Computed values

zinc-blende ZnTe, point defect N_Te; HSE06; net spin moment (charge -1): 0 μB
alpha-quartz SiO2 in P3221, Hf_Si-N_O pair; HSE06; net spin moment (charge +2): 1 μB; net spin moment (charge +1): 2 μB; net spin moment (charge 0): 1 μB; net spin moment (charge -1): 0 μB
β-Ga2O3, Li_Ga-Si_Ga pair; HSE06; net spin moment (charge +1): 2 μB; net spin moment (charge 0): 1 μB; net spin moment (charge -1): 0 μB
monoclinic HfO2 in P21/c, Sr_Hf-F_i pair; HSE06 (remark: Sr_Hf–F_i can rearrange into a lower defect); net spin moment (charge -3): 0 μB
diamond cubic Si in Fd-3m, N on Si's site next to interstitial N; HSE06; net spin moment (charge 0): 0 μB
wurtzite GaN in P63mc, Cd_Ga-Fe_Ga pair; HSE06; net spin moment (charge 0): 4 μB; net spin moment (charge -1): 5 μB
cubic GaP, point defect Te_P; HSE06; net spin moment (charge +1): 0 μB
2H-WS2, Vac_S-Vac_S pair; HSE06; net spin moment (charge 0): 0 μB; net spin moment (charge -1): 1 μB
3C-SiC in F-43m, B_Si-C_Si pair; HSE06; net spin moment (charge +1): 0 μB; net spin moment (charge 0): 1 μB; net spin moment (charge -1): 0 μB
zinc-blende BN, C_B-Mg_B pair; HSE06; net spin moment (charge +1): 1 μB; net spin moment (charge 0): 0 μB; net spin moment (charge -2): 0 μB
rhombohedral LaAlO3, Sr_La-H_i pair; HSE06; net spin moment (charge +1): 1 μB; net spin moment (charge 0): 0 μB; net spin moment (charge -2): 0 μB
alpha-Al2O3, F_O-Ga_Al pair; HSE06; net spin moment (charge +1): 0 μB; net spin moment (charge -1): 0 μB